r2SCAN + SOC run on monoclinic Co2Rh3Pt4 (C2/m) finished: orbital moments (spins along [1 0 −0.23], Co) = 0.095 μB, orbital moments (spins along b, Co) = 0.076 μB
r2SCAN + SOC run on monoclinic platinum pyrophosphate (PtP2O7) (P21/c) finished: undoped conductivity over relaxation time (900 K) = 3.9e-05 ×10¹⁸ per Ω m s
r2SCAN with HSE06 band edges run on Aurivillius-phase SrBi2Ta2O9 (Cmc21), W on Ta's site (remark: further charges may be stable) finished: emission width at 300 K (hole capture at charge 0) = 0.62 eV
r2SCAN + SOC run on orthorhombic CuInZrS3 (Cmcm) (remark: The undoped crystal's own electrons and holes change the coefficient by 10 μV/K or more up to 10¹⁸ per cm³ at 600 K and up to 10¹⁹ at 900 K, and the second set's often at heavier doping and lower temperature too. Those values hang on the gap, and on giving electrons and holes the same relaxation time. r2SCAN usually makes a gap too narrow. HSE06 gives these bands a gap of 1.14 eV) finished: undoped Seebeck coefficient with scattering by density of states (300 K) = 701 μV/K